Calculated properties

formula, space group, theory, ΔHf [eV/atom]
L12 MnNi₃, No. 221, OFR2, -0.1
K₂Mn₃I₈, No. 166, r2SCAN+U+rVV10, -1.1